| Compound | Symmetry | Case | Method | Remark | Result |
|---|---|---|---|---|---|
| O4 Sn3 | P2<sub>1</sub>/c, no. 14 | neutral Sn vacancy defect (Vac<sub>Sn</sub>), site 4e at 0.33 0.0 0.71, Sn-rich | r²SCAN+rVV10 | - | formation energy before geometry optimization 6.14 eV; total moment difference (final − initial) 0.1 μB |
| Cu3 Sb4 Y3 | I-43d, no. 220 | Cu-site Mg (Mg<sub>Cu</sub>) | hybrid DFT (HSE06) | - | donor level (0/+) above E<sub>v</sub> 0.63 eV; donor level (0/+) below E<sub>c</sub> 0.00 eV |
| Ca1 P2 Zn2 | P-3m1, no. 164 | - | DFT (r2SCAN) | - | minimum Zn–P interatomic distance 2.42 angstrom; minimum Ca–P interatomic distance 2.93 angstrom |
| Cd4 S1 Te3 | Pmm2, no. 25 | - | r²SCAN+rVV10 | - | mean atomic volume 31.9 Å³ per atom |
| SmOs2 | P63/mmc | (0001) surface, ending in Os over Sm and, on the other side, ending in Sm over 3 Os | DFT (r2SCAN) | - | average surface energy of the two slab faces 1.99 J/m²; directionally averaged mean tensile surface stress f 0.8 N/m |
| Gd2 O4 Zn1(100) slab | C2/m, no. 12 | O termination above O and Gd, from the bulk band edges | DFT (r2SCAN) | - | E<sub>vac</sub> − E<sub>CBM</sub> 2.84 eV |
| Ge2TeSe | Pm | (100) surface, ending in half a plane of Ge over Te | r²SCAN+rVV10 | - | work function 4.32 eV |
| Mg2 O4 Si1 | Fd-3m, no. 227 | O vacancy defect (Vac<sub>O</sub>) | r²SCAN with HSE06 band edges | - | no. of unpaired electrons for defect charge +2 0.00; no. of unpaired electrons for defect charge +1 1; no. of unpaired electrons for defect charge 0 0.00; no. of unpaired electrons for defect charge -1 1 |
| t-ZrO<sub>2</sub> | - | Co in an interstitial position (Co<sub>i</sub>) | r²SCAN with HSE06 band edges | further charges may be stable | no. of unpaired electrons for defect charge +4 1; no. of unpaired electrons for defect charge +3 0.00; no. of unpaired electrons for defect charge +2 3; no. of unpaired electrons for defect charge +1 2; no. of unpaired electrons for defect charge 0 1; no. of unpaired electrons for defect charge -1 0.00 |
| wurtzite AlN | - | Be–Li defect pair (Be<sub>Al</sub>–Li<sub>Al</sub>) | hybrid DFT (HSE06) | - | triple acceptor level (3-/2-) above E<sub>v</sub> 2.81 eV; triple acceptor level (3-/2-) below E<sub>c</sub> 2.79 eV |
| Al1 In1 N2 | Pna2<sub>1</sub>, no. 33 | Al self-interstitial (Al<sub>i</sub>) | hybrid DFT (HSE06) | further charges may be stable | triple donor level (2+/3+) above E<sub>v</sub> 2.38 eV; triple donor level (2+/3+) below E<sub>c</sub> 0.40 eV; double donor level (+/2+) above E<sub>v</sub> 2.57 eV; double donor level (+/2+) below E<sub>c</sub> 0.21 eV; donor level (0/+) above E<sub>v</sub> 2.75 eV; donor level (0/+) below E<sub>c</sub> 0.03 eV |
| double perovskite Ba<sub>2</sub>ScSbO<sub>6</sub> | - | Sb-site Si (Si<sub>Sb</sub>) | r²SCAN with HSE06 band edges | further charges may be stable | no. of unpaired electrons for defect charge 0 1; no. of unpaired electrons for defect charge -1 0.00 |
| F2 In1(111) slab | C2/c, no. 15 | F termination above F, from the bulk band edges | hybrid DFT (HSE06) | - | ionisation energy 5.51 eV |
| P4 V1 | C2/c, no. 15 | migration of the P vacancy, path: the easiest that leads in all three directions | r²SCAN on a learned potential's paths | - | 3D migration barrier 2.51 eV |
| Al1 O1 Sc3(110) slab | Pm-3m, no. 221 | a half-occupied layer of Sc termination above ScAlO | DFT (r2SCAN) | - | direction-averaged surface stress (tensile positive) 1.5 N/m |
| Cu<sub>2</sub>Mg<sub>0.25</sub>Mn<sub>0.75</sub>SiSe<sub>4</sub> | Pmn2<sub>1</sub>, no. 31 | randomly mixed alloy | DFT (r2SCAN) | - | mean atomic volume 21.8 Å³ per atom |
| Bi2 O9 Sr1 Ta2 | Aea2, no. 41 | one bismuth and one strontium atom with their lattice sites swapped, charge: 0 | DFT (r2SCAN) | Another defect let the crystal relax to a form that is 5 meV per atom lower, so the crystal is unstable at 0 K | energy cost of swapping two nearby atoms 0.76 eV |
| Ge1 Mg1 Ni1(100) slab | Pnma, no. 62 | Ni termination above Ge and, on the other side, 2 Mg termination above Ni | DFT (r2SCAN) | - | average surface energy of the two slab faces 1.35 J/m²; directionally averaged mean tensile surface stress f 1.5 N/m |
| Cd1 Mg2 S2 Se1(310) slab | Cmc2<sub>1</sub>, no. 36 | MgCdSeS termination above MgS, from the bulk band edges | hybrid DFT (HSE06) | - | E<sub>vac</sub> − E<sub>CBM</sub> 3.57 eV |
| Al1 In1 Sb2(01-18) slab | R3m, no. 160 | Al1 In1 Sb2 termination above Al1 In1 Sb2 | r²SCAN+rVV10 | - | average surface energy of the two slab faces 0.63 J/m²; energy of the lowest unoccupied surface state below the CBM 0.16 eV; directionally averaged mean tensile surface stress f 0.5 N/m |
| Cu2GaAlSe2S2 | C2 | interstitial H | hybrid DFT (HSE06) | - | transition level (-/+) above E<sub>v</sub> 1.12 eV; transition level (-/+) below E<sub>c</sub> 1.05 eV |
| Ta<sub>6</sub>Fe<sub>7</sub> μ phase(01-12) slab | - | a half-occupied layer of Fe termination above Ta, Fe and Ta<sub>2</sub>Fe<sub>2</sub> | DFT (r2SCAN) | - | direction-averaged surface stress (tensile positive) 2.5 N/m |
| Ca1 Sn3(110) slab | Pm-3m, no. 221 | CaSn termination above 2 Sn | DFT (r2SCAN) | - | work function 3.24 eV |
| H6 Na2 Pt1 | Fm-3m, no. 225 | Na-site Li (Li<sub>Na</sub>), in equilibrium with the phases into which the crystal would decompose | r²SCAN with HSE06 band edges | further charges may be stable | defect formation energy at the valence band maximum (q = 0) 0.42 eV |